With r2SCAN, we obtain for BaCaSn (space group P4/nmm) a formation energy of -0.81 eV/atom.